We ran B3LYP-D4/C-PCM with no outer waters on aqueous-phase [CeF(OH)(H2O)6]2+ (geometry: square antiprism, spin state: singlet) and found that its Ce–F bond distance is 2.093 Å, its Ce–OH bond length is 2.079 Å, its r_min(Ce–O_water) is 2.507 Å and its longest Ce–OH2 bond length is 2.581 Å.
We ran B3LYP-D4/C-PCM with no outer waters on aqueous [CeF(H2O)7]²⁺ (distorted dodecahedral, doublet) and found that its Ce–F bond distance is 2.187 Å, its r_min(Ce–O_water) is 2.585 Å and its longest Ce–OH2 bond length is 2.677 Å.